Relaxed structures from a DFT study of an N vacancy near the interface of Si3N4 on GaN(1-100)

They can include metastable forms and reference structures, such as a clean host or a free molecule. Learned potentials proposed many of the starting structures, and made any amorphous part.

A periodic cell (Ga80H18N149Si50, net moment 1 μB), relaxed in r2SCAN:
297
Lattice="12.7344 0 0 0 10.3688 0 -0.7444 -0.0573 24.4299" pbc="T T T"
H 7.712 9.922 0.004
Ga 4.696 2.436 0.427
Ga 10.932 2.452 0.508
Ga 7.787 2.601 0.457
N 4.558 4.485 0.532
Ga 1.465 2.542 0.633
N 1.425 9.621 0.615
N 1.292 4.595 0.693
N 7.692 4.615 0.708
N 10.845 9.699 0.695
N 10.828 4.473 0.756
Ga 1.274 7.706 0.91
Ga 10.835 7.738 0.938
Ga 4.553 7.763 0.936
N 4.731 9.702 0.862
Ga 7.713 7.724 0.971
N 7.768 9.663 0.989
N 3.108 1.938 1.538
N 12.536 1.926 1.502
N 9.342 1.96 1.541
Ga 12.546 10.348 1.519
N 6.251 2.002 1.576
Ga 2.95 5.163 1.57
Ga 3.021 10.355 1.642
Ga 9.359 0.023 1.74
Ga 6.102 5.139 1.691
Ga 9.279 5.147 1.747
Ga 12.445 5.165 1.695
Ga 6.217 0.067 1.8
N 2.909 7.116 1.764
N 6.102 7.075 1.844
N 9.282 7.087 1.884
N 12.417 7.127 1.861
Ga 2.942 2.594 3.361
Ga 9.364 2.565 3.441
Ga 12.63 2.558 3.373
N 2.973 4.543 3.435
N 12.558 9.762 3.444
Ga 6.16 2.582 3.45
N 6.125 4.519 3.514
N 12.497 4.507 3.513
N 2.936 9.753 3.499
N 9.31 4.502 3.553
Ga 2.918 7.768 3.585
Ga 6.124 7.765 3.626
Ga 12.493 7.786 3.636
N 6.156 9.731 3.595
N 9.365 9.729 3.56
Ga 9.316 7.763 3.654
Ga 4.533 0 4.447
Ga 10.978 -0.005 4.429
N 7.761 1.942 4.401
N 11.005 1.945 4.372
N 4.521 1.953 4.386
Ga 1.373 5.14 4.407
Ga 4.534 5.166 4.432
Ga 7.763 -0.007 4.473
Ga 1.366 0.086 4.485
Ga 10.915 5.145 4.464
Ga 7.717 5.158 4.464
N 1.352 7.096 4.497
N 4.514 7.124 4.493
N 7.711 7.111 4.527
N 10.91 7.105 4.533
Ga 1.377 2.436 6.243
N 1.38 4.431 6.233
Ga 10.946 2.546 6.251
Ga 4.557 2.568 6.251
Ga 7.749 2.567 6.264
N 4.552 4.517 6.267
N 7.722 4.513 6.291
N 10.911 4.494 6.293
Ga 1.362 7.715 6.323
Ga 4.535 7.746 6.322
Ga 7.72 7.748 6.343
Ga 10.91 7.728 6.348
N 1.373 9.659 6.287
N 4.54 9.704 6.271
N 7.752 9.702 6.284
N 10.953 9.689 6.265
N 2.99 1.911 7.214
N 6.15 1.937 7.194
N 9.347 1.917 7.182
N 12.511 1.892 7.227
Ga -0.209 5.095 7.191
Ga 2.958 5.116 7.2
Ga 9.313 5.135 7.225
Ga 6.135 5.155 7.221
N 2.951 7.074 7.227
N 6.124 7.109 7.243
N 9.306 7.088 7.245
N 12.507 7.055 7.226
Ga -0.205 10.309 7.216
Ga 2.956 10.326 7.202
Ga 9.355 10.332 7.173
Ga 6.146 10.351 7.163
Ga 9.347 2.541 9.044
N -0.209 4.47 9.036
Ga -0.244 7.701 9.048
Ga 2.951 7.733 9.049
N -0.188 9.656 9.045
N 2.962 9.689 9.028
N 6.15 9.717 8.974
N 9.344 9.671 8.984
Ga -0.196 2.522 9.073
Ga 2.983 2.571 9.051
Ga 6.16 2.583 9.059
N 2.982 4.516 9.054
N 6.144 4.526 9.057
N 9.293 4.489 9.062
Ga 9.284 7.717 9.077
Ga 6.131 7.761 9.074
Ga 4.569 0.022 9.877
Ga 10.909 5.082 9.948
N 10.887 7.033 9.94
N 1.351 7.075 9.95
Ga 7.755 10.343 9.872
Ga 10.931 10.275 9.92
N 1.418 1.89 10.002
N 7.76 1.937 9.99
N 10.939 1.861 9.98
N 4.56 1.981 10.015
Ga 1.378 5.118 9.966
Ga 7.709 5.146 10.04
Ga 4.577 5.164 10.015
N 4.536 7.115 9.983
N 7.693 7.097 10.036
Ga 1.395 10.304 10.002
N 7.758 9.677 11.64
N 4.617 9.77 11.647
N 10.944 9.573 11.699
Ga 10.971 2.447 11.833
Ga 1.459 2.511 11.843
N 10.9 4.389 11.753
N 1.406 4.456 11.788
Ga 10.83 7.633 11.762
Ga 1.295 7.724 11.752
Ga 4.489 7.812 11.782
Ga 7.8 2.589 11.854
Ga 4.569 2.665 11.876
N 7.659 4.541 11.902
N 4.609 4.611 11.883
Ga 7.649 7.753 11.893
N 1.43 9.681 11.863
Ga 6.227 0.043 12.545
N -0.303 6.95 12.631
Ga 9.357 10.138 12.626
N 6.177 1.964 12.651
Ga -0.236 4.952 12.708
N 2.856 7.095 12.704
N 9.379 1.728 12.793
N -0.098 1.84 12.755
Ga 9.332 4.954 12.786
Ga 2.943 5.161 12.764
N 9.268 6.936 12.768
Ga -0.231 10.235 12.76
Ga 3.138 10.327 12.769
N 6.002 7.364 12.935
N 3.036 1.921 12.981
Ga 6.122 5.295 13.043
H 6.173 2.142 13.657
N 3.84 9.165 14.148
H 11.959 9.888 14.147
Si 2.67 7.979 14.228
N 8.961 9.198 14.215
N -0.316 4.036 14.349
Si -0.297 7.413 14.296
N 9.296 3.881 14.371
N 3.166 4.344 14.417
Si 9.278 7.541 14.444
Si 5.453 8.555 14.359
N 6.367 9.972 14.373
Si 9.577 2.19 14.512
Si -0.107 2.376 14.462
Si 2.913 2.658 14.649
N 1.056 8.447 14.61
N 6.022 4.996 14.993
N 10.883 7.51 14.961
N 11.164 1.776 15.131
Si 7.871 10.043 15.19
N 1.401 2.144 15.395
N 0.291 6.28 15.415
Si 4.478 4.421 15.523
N 8.426 6.325 15.496
H 11.166 0.857 15.56
N 8.576 1.232 15.63
N 2.875 7.143 15.689
N 4.277 2.649 15.803
Si -0.36 4.82 15.848
N 5.573 7.573 15.754
Si 9.18 4.685 15.854
H 10.939 7.295 15.95
Si 6.765 6.311 16.036
Si 1.273 7.438 16.09
H 7.326 3.52 16.45
N 10.777 4.853 16.512
N 7.681 9.049 16.553
Si 4.193 7.113 16.691
H 6.704 8.814 16.699
N 2.231 0.11 16.89
N 8.249 3.565 16.883
N 4.263 5.369 16.986
Si 1.619 1.757 17.14
H 1.59 4.864 17.107
N 0.648 4.504 17.231
Si 8.647 1.889 17.299
Si 4.427 2.238 17.468
N 0.791 8.019 17.563
H 9.904 9.767 17.573
Si 1.039 9.719 17.842
N 6.612 6.259 17.898
N 12.045 9.952 17.932
N 4.786 0.597 18.027
Si 8.531 9.469 17.95
N 2.852 2.521 18.137
Si 10.858 5.35 18.12
N 3.844 8.097 18.078
Si 3.431 9.841 18.097
N 5.625 3.289 18.234
Si 5.372 5.091 18.25
N 7.742 0.67 18.31
N 0.236 2.007 18.269
N 10.101 2.122 18.274
N 10.897 7.044 18.296
Si 12.078 8.216 18.462
Si 11.502 1.052 18.701
Si 0.371 3.709 18.724
H 2.325 6.205 18.861
Si 6.211 0.275 19.03
N 9.329 5.14 18.973
N 8.458 8.082 18.968
N 11.576 4.233 19.238
N 2.086 9.846 19.231
Si 6.857 7.51 19.28
Si 9.961 3.527 19.406
Si 9.536 6.846 19.391
Si 3.418 7.001 19.412
N 6.04 9.006 19.414
N 4.757 5.85 19.707
Si 5.8 2.775 19.904
Si 2.763 2.891 19.857
N 1.573 4.176 19.912
H 7.508 4.363 19.893
N -0.151 8.362 20.072
H 5.324 8.933 20.133
N 11.041 0.452 20.355
N 6.022 1.179 20.508
N 4.317 3.267 20.503
Si 1.48 8.927 20.511
N 6.958 3.85 20.586
N 2.824 7.838 20.813
N 9.447 2.838 20.926
N 2.108 1.817 20.993
H 12.054 3.377 20.955
N 9.978 6.892 21.01
N 6.881 7.219 21.007
Si 4.779 4.8 21.116
H 10.691 6.186 21.216
Si 11.869 9.502 21.163
H 7.028 6.263 21.293
H 2.759 1.139 21.367
Si 10.614 1.709 21.543
N -0.644 2.54 21.526
Si 1.747 4.986 21.463
N 0.692 9.776 21.8
Si 8.025 3.242 21.878
N 3.348 5.21 21.882
Si 0.945 2.327 22.134
Si 5.892 1.014 22.294
N 1.156 6.399 22.355
Si 9.782 7.832 22.389
Si 6.934 8.268 22.444
H 11.55 3.905 22.474
Si 2.615 7.465 22.506
N 10.98 9.062 22.535
N 8.511 9.036 22.642
N 1.2 3.923 22.655
N 5.578 4.854 22.692
N 5.739 9.59 22.671
N 7.12 2.111 22.907
N 8.444 4.613 22.859
N 11.442 4.851 22.86
N 2.684 9.195 23.108
N 10.13 1.325 23.181
N 4.433 1.264 23.292
Si 0.322 5.206 23.421
Si 4.071 5.303 23.434
Si 9.831 10.027 23.384
Si 1.207 10.087 23.376
N 0.998 1.392 23.54
Si 6.989 5.34 23.531
Si 4.182 9.932 23.533
Si 9.946 5.167 23.584
N 9.892 6.83 23.739
N 3.736 6.935 23.684
N 6.891 7.037 23.656
H 0.013 6.828 24.089

A periodic cell (Ga80H18N149Si50, charge -4, net moment 1 μB), relaxed in r2SCAN:
297
Lattice="12.7344 0 0 0 10.3688 0 -0.7444 -0.0573 24.4299" pbc="T T T"
Ga 4.659 2.429 0.465
Ga 10.91 2.436 0.509
Ga 7.771 2.595 0.475
N 4.556 4.496 0.523
N 1.396 9.602 0.588
Ga 1.465 2.51 0.702
N 1.294 4.58 0.69
N 7.678 4.615 0.699
N 10.796 9.673 0.65
N 10.807 4.458 0.752
N 4.715 9.71 0.847
Ga 1.242 7.697 0.93
Ga 10.825 7.718 0.947
Ga 4.527 7.775 0.941
Ga 7.693 7.722 0.977
N 7.742 9.658 0.977
N 12.487 1.887 1.403
N 9.316 1.944 1.523
Ga 12.503 10.326 1.519
N 3.12 1.959 1.573
N 6.245 2.002 1.566
Ga 2.943 5.169 1.594
Ga 2.991 0.029 1.69
Ga 9.34 0.007 1.739
Ga 6.085 5.139 1.702
Ga 12.448 5.082 1.736
N 2.889 7.138 1.746
Ga 6.195 0.07 1.807
Ga 9.271 5.135 1.758
N 12.395 7.046 1.836
N 6.082 7.08 1.836
N 9.261 7.075 1.877
N 12.426 9.609 3.349
Ga 0.106 2.364 3.388
N 3.016 4.637 3.424
Ga 9.377 2.543 3.454
Ga 6.144 2.577 3.463
N 12.509 4.432 3.535
N 6.135 4.523 3.513
N 9.303 4.485 3.548
N 9.324 9.709 3.55
N 2.886 9.766 3.51
Ga 2.766 2.654 3.571
Ga 12.452 7.716 3.62
Ga 2.879 7.794 3.594
Ga 6.107 7.776 3.629
N 6.131 9.732 3.59
Ga 9.309 7.75 3.659
Ga 4.487 0.023 4.444
Ga 1.192 0.212 4.448
N 7.759 1.939 4.395
N 10.969 1.919 4.36
N 4.569 1.954 4.392
Ga 1.384 5.11 4.42
Ga 4.538 5.189 4.431
Ga 10.974 10.352 4.397
Ga 7.742 -0.004 4.467
Ga 10.938 5.084 4.461
Ga 7.722 5.15 4.462
N 10.876 7.048 4.538
N 1.327 7.08 4.49
N 7.695 7.105 4.523
N 4.503 7.151 4.493
Ga 1.555 2.432 6.053
Ga 11.001 2.515 6.224
Ga 4.564 2.559 6.243
Ga 7.771 2.558 6.255
N 1.39 4.498 6.28
N 4.566 4.522 6.269
N 7.733 4.51 6.292
N 10.92 4.472 6.304
Ga 1.358 7.707 6.316
Ga 7.721 7.747 6.338
Ga 10.915 7.722 6.335
Ga 4.533 7.763 6.32
N 1.381 9.62 6.295
N 4.546 9.71 6.274
N 7.751 9.7 6.284
N 10.958 9.677 6.254
Ga 6.143 -0.006 7.156
N -0.16 1.907 7.2
N 6.181 1.944 7.202
N 9.369 1.913 7.183
Ga -0.194 5.091 7.189
Ga 2.963 5.123 7.2
Ga 9.332 5.125 7.21
Ga 6.14 5.152 7.213
N 2.967 7.079 7.234
N 6.128 7.108 7.243
N 9.305 7.082 7.244
N 12.494 7.052 7.232
Ga -0.17 10.335 7.173
Ga 2.94 10.337 7.185
Ga 9.37 10.332 7.154
N 3.068 1.9 7.29
Ga -0.167 2.517 9.02
Ga 9.366 2.539 9.028
Ga -0.237 7.715 9.03
Ga 2.958 7.743 9.037
N -0.18 9.666 9.041
N 2.973 9.69 9.041
N 6.156 9.719 8.979
N 9.352 9.671 8.982
Ga 3.009 2.571 9.064
Ga 6.172 2.581 9.05
N -0.201 4.47 9.052
N 3 4.522 9.074
N 6.155 4.528 9.064
N 9.304 4.489 9.063
Ga 9.294 7.717 9.064
Ga 6.136 7.764 9.064
Ga 4.572 0.032 9.872
Ga 7.764 -0.024 9.859
Ga 10.923 5.081 9.937
N 10.894 7.035 9.945
Ga 10.946 10.284 9.899
N 1.431 1.896 10.016
N 7.777 1.935 9.992
N 10.959 1.866 9.978
Ga 1.387 5.119 9.955
Ga 7.722 5.147 10.028
Ga 4.586 5.168 10.013
N 1.357 7.078 9.951
N 4.545 7.119 9.992
N 7.7 7.1 10.04
Ga 1.402 10.313 9.986
N 4.591 1.986 10.051
N 7.764 9.682 11.643
Ga 1.303 7.733 11.737
N 10.952 9.583 11.697
N 4.624 9.779 11.659
Ga 1.476 2.522 11.833
Ga 10.983 2.452 11.811
Ga 7.816 2.594 11.836
N 10.911 4.397 11.761
N 1.415 4.47 11.8
Ga 10.839 7.641 11.75
Ga 4.498 7.821 11.774
Ga 4.584 2.675 11.881
N 7.67 4.547 11.906
N 4.622 4.625 11.901
Ga 7.651 7.755 11.883
N 1.438 9.687 11.871
Ga 6.235 0.056 12.542
N -0.298 6.964 12.644
Ga 9.365 10.143 12.614
N 6.199 1.976 12.667
Ga -0.228 4.961 12.699
N 2.859 7.108 12.717
Ga -0.224 10.247 12.742
Ga 3.142 -0.03 12.769
N 9.397 1.725 12.806
N -0.083 1.851 12.765
Ga 9.34 4.955 12.773
Ga 2.954 5.168 12.762
N 9.276 6.941 12.78
N 3.048 1.928 13.011
Ga 6.135 5.306 13.038
N 6.002 7.39 12.959
H 6.209 2.157 13.672
H 11.984 9.898 14.142
Si 2.676 7.993 14.228
N 3.845 9.181 14.173
N 8.977 9.208 14.222
Si -0.294 7.426 14.301
N 9.304 3.885 14.377
N -0.304 4.045 14.355
N 3.167 4.359 14.433
Si 9.286 7.549 14.442
Si 5.459 8.564 14.357
N 6.376 9.983 14.384
Si 9.592 2.194 14.506
Si -0.098 2.384 14.458
N 1.061 8.454 14.631
Si 2.92 2.666 14.651
N 6.03 5.001 15.019
N 10.888 7.522 14.977
N 11.176 1.788 15.145
Si 7.882 10.049 15.187
N 1.405 2.158 15.411
N 0.289 6.29 15.429
H 11.181 0.857 15.546
Si 4.48 4.432 15.533
N 8.432 6.332 15.514
N 8.589 1.238 15.635
N 2.883 7.151 15.693
N 4.28 2.662 15.816
Si -0.353 4.824 15.847
N 5.584 7.586 15.769
Si 9.183 4.69 15.853
Si 6.766 6.31 16.042
H 10.942 7.297 15.963
Si 1.281 7.445 16.091
H 7.329 3.529 16.46
N 10.782 4.857 16.51
N 7.694 9.06 16.556
Si 4.198 7.125 16.695
H 6.722 8.796 16.686
N 2.236 0.116 16.897
N 8.254 3.571 16.89
N 4.26 5.382 16.998
Si 1.621 1.764 17.143
H 1.59 4.868 17.114
N 0.648 4.509 17.238
Si 8.659 1.895 17.295
Si 4.426 2.248 17.475
N 0.803 8.022 17.569
H 9.911 9.775 17.584
Si 1.047 9.723 17.847
N 6.61 6.264 17.916
N 12.054 9.956 17.921
N 4.79 0.603 18.021
Si 8.537 9.477 17.955
N 2.852 2.522 18.148
Si 10.865 5.356 18.113
N 3.845 8.106 18.085
Si 3.435 9.849 18.104
N 5.625 3.297 18.235
N 7.75 0.68 18.31
N 0.24 2.01 18.276
N 10.113 2.128 18.267
Si 5.365 5.098 18.262
N 10.903 7.051 18.29
Si 12.087 8.22 18.46
Si 11.508 1.051 18.702
Si 0.375 3.714 18.734
H 2.316 6.22 18.844
Si 6.216 0.285 19.025
N 9.335 5.144 18.957
N 8.467 8.086 18.968
N 11.579 4.244 19.234
N 2.088 9.855 19.238
Si 6.865 7.515 19.281
Si 9.969 3.533 19.404
Si 9.541 6.844 19.388
Si 3.407 7.004 19.416
N 6.051 9.015 19.401
N 4.73 5.841 19.713
Si 5.806 2.778 19.905
Si 2.759 2.896 19.872
N 1.579 4.19 19.906
H 7.518 4.359 19.884
N -0.146 8.364 20.066
H 5.358 8.947 20.144
N 11.03 0.433 20.33
N 6.021 1.179 20.495
N 4.321 3.263 20.497
Si 1.48 8.942 20.527
N 6.969 3.844 20.575
N 2.816 7.837 20.812
N 9.446 2.842 20.908
N 2.121 1.831 21.02
H 12.035 3.402 21.019
N 9.972 6.869 21.003
N 6.862 7.213 20.994
Si 4.754 4.795 21.127
H 10.655 6.14 21.229
Si 11.857 9.492 21.162
H 6.931 6.25 21.284
H 2.822 1.251 21.468
Si 10.6 1.692 21.524
N -0.646 2.508 21.488
Si 1.726 4.995 21.477
N 0.672 9.782 21.803
Si 8.024 3.237 21.88
N 3.328 5.175 21.897
Si 0.931 2.329 22.154
Si 5.882 1.011 22.296
N 1.153 6.412 22.354
Si 9.762 7.811 22.383
Si 6.918 8.26 22.444
H 11.529 3.898 22.52
Si 2.603 7.485 22.518
N 10.957 9.039 22.512
N 1.146 3.937 22.637
N 8.492 9.016 22.595
N 5.573 4.867 22.675
N 5.727 9.583 22.651
N 8.436 4.61 22.848
N 11.422 4.859 22.849
N 7.107 2.112 22.889
N 10.077 1.297 23.119
N 2.674 9.207 23.081
N 4.425 1.265 23.266
Si 4.064 5.307 23.444
Si 9.802 10.01 23.362
Si 1.193 10.092 23.392
N 1.015 1.397 23.547
Si 0.301 5.221 23.452
Si 6.983 5.335 23.534
Si 4.168 9.94 23.535
Si 9.933 5.157 23.602
N 6.877 7.033 23.649
N 9.864 6.82 23.732
N 3.74 6.947 23.668
H -0.02 6.777 24.102
H 6.942 9.866 24.425

A periodic cell (Ga80H18N149Si50, charge -3), relaxed in r2SCAN:
297
Lattice="12.7344 0 0 0 10.3688 0 -0.7444 -0.0573 24.4299" pbc="T T T"
Ga 4.705 2.418 0.414
Ga 7.813 2.577 0.479
N 4.585 4.481 0.515
Ga 10.98 2.41 0.583
N 1.419 9.575 0.586
Ga 1.465 2.474 0.694
N 1.318 4.546 0.693
N 7.704 4.598 0.703
N 10.82 9.65 0.662
N 10.832 4.429 0.766
N 4.747 9.688 0.829
Ga 1.253 7.668 0.926
Ga 4.554 7.756 0.926
Ga 7.721 7.704 0.974
Ga 10.855 7.692 0.952
N 7.767 9.641 0.978
N 3.175 1.926 1.496
N 9.347 1.924 1.547
N 12.554 1.866 1.474
Ga 12.525 10.331 1.526
N 6.267 1.99 1.562
Ga 2.963 5.149 1.577
Ga 3.022 10.36 1.648
Ga 6.108 5.125 1.696
N 2.913 7.105 1.726
Ga 9.364 10.356 1.744
Ga 6.217 0.057 1.793
Ga 12.479 5.015 1.764
Ga 9.298 5.113 1.766
N 12.417 6.995 1.839
N 6.104 7.065 1.837
N 9.283 7.055 1.884
N 12.398 9.55 3.341
Ga 2.864 2.625 3.372
N 3.043 4.621 3.423
Ga 9.404 2.525 3.474
Ga 6.145 2.569 3.454
N 6.15 4.512 3.516
N 2.936 9.691 3.463
N 12.555 4.417 3.579
N 9.322 4.47 3.564
Ga 2.917 7.74 3.567
Ga 12.454 7.662 3.614
Ga 6.124 7.772 3.621
N 6.139 9.732 3.587
N 9.328 9.694 3.559
Ga 9.324 7.735 3.66
Ga 0.426 2.339 3.846
Ga 1.206 0.045 4.289
Ga 4.488 0.012 4.417
N 7.743 1.937 4.406
N 10.946 1.896 4.438
N 4.52 1.96 4.376
Ga 1.411 5.106 4.444
Ga 4.559 5.189 4.428
Ga 10.974 10.351 4.402
Ga 7.749 -0.006 4.463
Ga 7.739 5.145 4.46
Ga 10.965 5.055 4.476
N 1.355 7.084 4.49
N 4.53 7.142 4.502
N 7.706 7.101 4.529
N 10.882 7.027 4.556
Ga 1.28 2.612 6.166
Ga 4.506 2.588 6.224
N 1.347 9.684 6.225
Ga 10.95 2.521 6.261
Ga 7.734 2.566 6.257
N 4.548 4.546 6.278
N 7.719 4.519 6.301
N 10.911 4.484 6.34
Ga 1.352 7.744 6.297
Ga 10.9 7.736 6.337
Ga 4.532 7.793 6.311
Ga 7.714 7.756 6.335
N 4.521 9.744 6.265
N 7.732 9.71 6.289
N 10.936 9.684 6.269
N 1.388 4.62 6.356
Ga 2.898 0.011 7.14
Ga 6.123 0.013 7.146
Ga -0.2 -0.017 7.174
N 9.31 1.925 7.218
N 2.927 1.961 7.185
N 6.12 1.964 7.198
Ga 9.315 5.137 7.22
Ga 2.971 5.196 7.226
Ga 6.13 5.171 7.21
Ga 12.511 5.155 7.223
N 2.964 7.147 7.237
N 6.119 7.129 7.247
N 12.488 7.108 7.242
Ga 9.348 10.347 7.157
N 12.475 1.911 7.313
N 9.291 7.094 7.256
Ga 2.955 2.598 9.008
Ga 6.139 2.607 9.043
Ga 9.327 2.558 9.047
Ga -0.253 7.746 9.041
Ga 2.943 7.791 9.036
N -0.197 9.69 9.049
N 2.944 9.741 9.012
N 6.136 9.744 8.974
N 9.33 9.69 8.991
Ga -0.225 2.548 9.091
N -0.226 4.503 9.081
N 2.986 4.549 9.083
N 9.281 4.509 9.083
N 6.136 4.552 9.067
Ga 9.277 7.738 9.068
Ga 6.122 7.788 9.061
Ga 7.742 -0.002 9.861
Ga 4.548 0.056 9.856
Ga 10.923 10.306 9.906
Ga 1.381 -0.024 9.984
N 1.409 1.927 10.02
N 10.906 1.885 10.021
N 4.538 2.011 10.012
N 7.733 1.959 10.006
Ga 1.372 5.149 9.961
Ga 10.896 5.108 9.957
Ga 4.569 5.193 10.013
Ga 7.7 5.168 10.033
N 1.347 7.109 9.953
N 4.527 7.147 9.987
N 7.681 7.12 10.045
N 10.876 7.06 9.953
N 7.746 9.701 11.642
N 4.606 9.799 11.642
Ga 1.291 7.752 11.742
N 10.935 9.599 11.703
Ga 1.452 2.542 11.838
Ga 10.952 2.472 11.843
N 10.888 4.416 11.776
N 1.401 4.488 11.802
Ga 10.824 7.66 11.759
Ga 4.483 7.84 11.771
Ga 7.78 2.61 11.851
Ga 4.556 2.688 11.856
N 4.605 4.638 11.895
N 7.649 4.565 11.912
Ga 7.641 7.776 11.885
N 1.425 9.707 11.865
Ga 6.214 0.069 12.54
N -0.309 6.978 12.64
Ga 9.346 10.16 12.619
N 6.159 1.988 12.658
Ga -0.242 4.974 12.709
N 2.85 7.12 12.709
Ga -0.239 10.26 12.745
Ga 3.127 -0.019 12.76
N 9.36 1.746 12.809
N -0.105 1.863 12.762
Ga 9.32 4.974 12.79
Ga 2.938 5.184 12.766
N 9.26 6.958 12.777
N 5.993 7.389 12.941
N 3.03 1.942 12.987
Ga 6.115 5.313 13.036
H 6.147 2.168 13.664
H 11.98 9.907 14.145
Si 2.669 8.001 14.226
N 3.838 9.189 14.154
N 8.965 9.218 14.22
Si -0.3 7.433 14.302
N 9.29 3.896 14.379
N -0.31 4.049 14.354
N 3.161 4.361 14.424
Si 9.277 7.56 14.446
Si 5.45 8.569 14.353
N 6.366 9.988 14.374
Si 9.569 2.205 14.515
Si -0.11 2.388 14.462
Si 2.909 2.671 14.645
N 1.056 8.46 14.624
N 6.023 5.007 14.992
N 10.881 7.529 14.973
N 11.159 1.793 15.135
Si 7.869 10.056 15.189
N 1.4 2.151 15.399
N 0.287 6.292 15.418
Si 4.478 4.429 15.521
N 8.427 6.338 15.504
H 11.162 0.871 15.557
N 8.575 1.243 15.636
N 2.881 7.151 15.681
N 4.278 2.657 15.798
N 5.574 7.585 15.752
Si 9.182 4.696 15.861
Si -0.354 4.827 15.85
Si 6.763 6.317 16.034
H 10.935 7.301 15.96
Si 1.28 7.443 16.088
H 7.334 3.52 16.463
N 10.782 4.86 16.51
N 7.682 9.057 16.551
Si 4.195 7.119 16.688
H 6.706 8.816 16.696
N 2.236 0.108 16.891
N 8.259 3.57 16.89
N 4.265 5.375 16.984
Si 1.623 1.755 17.141
H 1.593 4.862 17.109
N 0.65 4.505 17.233
Si 8.662 1.892 17.305
Si 4.432 2.239 17.463
N 0.803 8.015 17.564
H 9.911 9.761 17.56
Si 1.049 9.715 17.848
N 6.612 6.258 17.893
Si 8.54 9.466 17.948
N 12.056 9.947 17.924
N 4.796 0.594 18.01
N 2.859 2.517 18.134
Si 10.866 5.349 18.119
N 3.849 8.097 18.075
Si 3.438 9.84 18.098
N 5.635 3.288 18.22
Si 5.373 5.088 18.249
N 7.756 0.669 18.306
N 0.245 2.003 18.271
N 10.119 2.12 18.271
N 10.903 7.044 18.288
Si 12.089 8.21 18.461
Si 11.514 1.04 18.712
Si 0.382 3.707 18.734
H 2.337 6.201 18.83
Si 6.221 0.273 19.021
N 9.339 5.134 18.964
N 8.47 8.075 18.958
N 11.587 4.239 19.232
N 2.095 9.842 19.232
Si 6.868 7.505 19.277
Si 9.981 3.523 19.415
Si 9.545 6.838 19.394
Si 3.42 6.991 19.409
N 6.051 9.002 19.395
N 4.751 5.835 19.703
Si 5.823 2.768 19.895
Si 2.772 2.888 19.863
N 1.592 4.18 19.902
H 7.538 4.348 19.886
N -0.138 8.345 20.063
H 5.37 8.937 20.15
N 11.04 0.417 20.338
N 6.034 1.169 20.488
N 4.337 3.256 20.481
Si 1.489 8.922 20.52
N 6.989 3.827 20.571
N 2.825 7.818 20.803
N 9.467 2.827 20.918
N 2.14 1.816 21.007
H 12.049 3.402 21.033
N 9.983 6.861 21.007
N 6.881 7.201 20.99
Si 4.776 4.782 21.119
H 10.666 6.129 21.224
Si 11.869 9.472 21.165
H 6.953 6.237 21.278
H 2.84 1.229 21.447
Si 10.621 1.679 21.539
N -0.623 2.494 21.471
Si 1.744 4.979 21.477
N 0.688 9.759 21.796
Si 8.044 3.221 21.883
N 3.35 5.161 21.89
Si 0.951 2.309 22.145
Si 5.91 0.994 22.288
N 1.172 6.392 22.359
Si 9.782 7.793 22.396
Si 6.942 8.245 22.442
H 11.548 3.869 22.535
Si 2.621 7.467 22.512
N 10.98 9.019 22.522
N 1.17 3.916 22.636
N 8.514 9.001 22.606
N 5.75 9.568 22.641
N 5.596 4.85 22.669
N 7.132 2.092 22.892
N 8.457 4.592 22.854
N 11.443 4.831 22.859
N 10.114 1.285 23.141
N 2.694 9.19 23.072
N 4.449 1.248 23.249
Si 4.088 5.295 23.434
Si 9.83 9.996 23.373
Si 1.207 10.07 23.383
N 1.025 1.372 23.533
Si 0.322 5.195 23.456
Si 7.006 5.318 23.533
Si 4.191 9.921 23.517
Si 9.956 5.13 23.614
N 6.896 7.016 23.648
N 9.883 6.795 23.74
N 3.767 6.934 23.656
H -0.012 6.748 24.101
H 6.973 9.846 24.425
